Computed values

HSE06 at r2SCAN's lattice run on gallium mononitride, Ge–Li defect pair (Ge_{Ga}–Li_{Ga}), charge state -1, Cs symmetry finished: mean separation of the defect's lithium atom from 4 neighbouring nitrogen atoms = 2.042 Å